{"formula": "Ni3Fe", "sg": "Pmmn", "experiment": "Ni3Fe (Cu3Au type, Pm-3m): ordered moment 2.97 μB (for Fe, ordered, neutron diffraction)", "xc": "LDA", "near-Fermi-level density of states (DOS, window half-width ≈ 0.2 eV) [states/eV per atom]": 0.944, "spin polarisation of the electronic states near the Fermi level [%]": -60.86, "highest spin moment of any atom [μB]": 2.681}
{"formula": "TiSnS2Se2", "sg": "P3m1", "case": "(0001) in-plane biaxial strain of -2%", "xc": "MACE-MPA-0+D3(BJ) (machine-learned potential)", "strain energy [meV/atom]": 8.837, "⟨σ∥⟩ (tension positive) [GPa]": -3.291}
{"formula": "AuGaBi2", "sg": "P3m1", "xc": "PET-OMat-S (machine-learned potential)", "min. optical phonon freq. at Γ (imag. as negative) [cm-1]": 13.37}
{"formula": "ordered GaTe0.5Se0.5", "sg": "P-6m2", "case": "at 1 gigapascals", "xc": "PBE+D3(BJ)", "unit cell dimension a [angstrom]": 3.907, "unit-cell edge length c [angstrom]": 16.00, "density ρ [g/cm^3]": 5.434, "nearest-neighbor distance averaged over all atoms [angstrom]": 2.504, "minimum distance from Ga to its nearest neighbors [angstrom]": 2.426, "d_max from Ga to its first coordination shell [angstrom]": 2.630}